In2 N1 Sc6 (space group Fm3̄m, no. 225) / r²SCAN / weight gain in the first step of magnesium uptake 18.9 %
CuBr(110)/monoclinic Al₂O₃(100) interface, coincidence cell 2 / r2SCAN+rVV10 / interfacial work of separation 0.0818 J m⁻² / shortest interatomic distance across the interface 2.06 Å / interface dipole potential 0.655 eV
KF(100)/Lu₂O₃(100) interface / r2SCAN+rVV10 / interfacial work of separation 1.08 J m⁻² / shortest interatomic distance across the interface 2.09 Å / interface dipole potential -1.01 eV
B1 V3 (space group Cmcm, no. 63) / r²SCAN / mean atomic volume 11.2 Å³/atom
Ni(001) on HfO2(101) (tetragonal zirconia structure) / r2SCAN+rVV10 with HSE06 band edges / electron Schottky barrier 2.45 eV [measured: Ni on HfO2: Schottky barrier for electrons 3.4 eV (ALD film on (100) Si, internal photoemission)]
Fm-3m Rb2Te(111) on P63/mmc MoSe2(0001) / r2SCAN+rVV10 / interfacial work of separation 0.251 J m⁻² / shortest interatomic distance across the interface 3.61 Å / interface dipole potential -1.33 eV
P-3m1 CaO2H2(0001) on Fm-3m ZrO2(111) / r2SCAN+rVV10 with HSE06 band edges / barrier height for holes going from CaO₂H₂ to ZrO₂ -0.540 eV / barrier height for electrons going from ZrO₂ to CaO₂H₂ 0.608 eV
ZnO(101̄0)/ZnF₂(110) heterojunction / r2SCAN+rVV10 with HSE06 band edges / barrier height for holes going from ZnO to ZnF₂ 2.26 eV / barrier height for electrons going from ZnF₂ to ZnO -1.37 eV